MoSeTe (P-3m1), sheet, 3 layers / PBE+D3(BJ) (remark: doubtful) / IP 4.82 eV